At the r2SCAN on r2SCAN+rVV10 geometries level, the reaction Ta-O + H2 → Ta-H + H-O of one molecule with one Ta-O bond in vitreous Ta2O5 (single typical site: bond length 1.95 Å, Ta under attack with 6 O neighbors, departing O with 2 Ta neighbors and a bond angle of 145°) (remark: not checked against measurements; a learned potential made the glass; the search is unsure in glasses with a metal) shows a pre-reactive complex energy relative to the separated reactants (free molecule and empty glass) of 0.91 eV.